GGA-PBEsol predicts that SnZn4Te5 (space group Imm2) (remark: doubtful) has a directionally averaged hole effective mass (harmonic mean) of 0.485 m_0.

r2SCAN+D3(BJ) gives YGeTe3 (space group P-31m) a directionally averaged hole effective mass (harmonic mean) of 0.367 m_0.

GGA-PBEsol predicts that Cs3SO4Cl (space group P-43m) (remark: doubtful) has a directionally averaged hole effective mass (harmonic mean) of 4.780 m_0.

r²SCAN predicts that Mg6TeS5 (space group Cm) (remark: doubtful) has a directionally averaged hole effective mass (harmonic mean) of 0.991 m_0.

r²SCAN predicts that ordered RbSrAs0.5Sb0.5 (space group P4mm) has a directionally averaged hole effective mass (harmonic mean) of 1.094 m_0.

HLE17 predicts that ordered GeSe0.5Te0.5 (space group R3m) has a directionally averaged hole effective mass (harmonic mean) of 0.463 m_0.

revTPSS gives Li2ThGeS4 (space group P2/m) a directionally averaged hole effective mass (harmonic mean) of 0.384 m_0.

BLYP gives MgZn2SSe2 (space group Cmc21) a directionally averaged hole effective mass (harmonic mean) of 0.447 m_0.

GGA-PBEsol gives Mg5ZnTe6 (space group P31m) a directionally averaged hole effective mass (harmonic mean) of 0.395 m_0, a G_VRH of 12.43 GPa, a Young's modulus (Voigt–Reuss–Hill average) of 33.67 GPa, a frequency of the highest optical mode at Γ in the computed cell of 258.9 cm⁻¹, a ΔE_mix vs. P63mc ZnTe and P63mc MgTe of 7.151 meV atom⁻¹ and a VRH Poisson's ratio of 0.354.

GGA-PBEsol gives ordered Sr0.5Ca1.5CdO3 (space group C2) (remark: doubtful) a directionally averaged hole effective mass (harmonic mean) of 1.581 m_0.

HSE predicts that ordered In0.5Ga0.25Al0.25Sb0.25As0.5P0.25 (space group Cm) has a directionally averaged hole effective mass (harmonic mean) of 0.140 m_0 and a ΔE_mix vs. Cm In2GaAlAs3P and Cm In2GaAlSb3P of 19.93 meV atom⁻¹.

r2SCAN+D3(BJ) gives PoGa2Te4 (space group I4/m) (remark: doubtful) a directionally averaged hole effective mass (harmonic mean) of 0.435 m_0.